DFT results

Q: What does TASK give for BaZrAs₂O₈ (space group #12)?
A: The theoretical E_gap is 5.32 eV.

Q: What does OFR2 give for MgHfZn (space group #107)?
A: The DOS within ~0.2 eV of EF is 0.590 states/eV per atom and the mean carrier speed at the Fermi energy is 4.577 10⁵ m/s.

Task: estimate the r²SCAN result for Nb₂PtNi (space group #123).
Answer: ρ(300 K) 11.6 μΩ-cm

Q: What does optB88-vdW give for ZrMo2O8 (space group P-3m1) (remark: doubtful: it relaxed to a cell whose proportions differ from the given one's by over 8%)?
A: The lowest zone-center optical phonon frequency (negative if imaginary) is 52.07 cm^-1.